Computed values

BaPbNCl [Pmm2], at 3 GPa; vdW-DF3-opt1; near-Fermi-level density of states (DOS, window half-width ≈ 0.2 eV) 0.241 states/eV per atom; Fermi-surface average of v_F 4.428 10⁵ m/s
C4H12Cl2CoN20 [P4nc], at 8 GPa; DD-RSH-CAM; max. atomic spin moment m_s 0.921 μ_B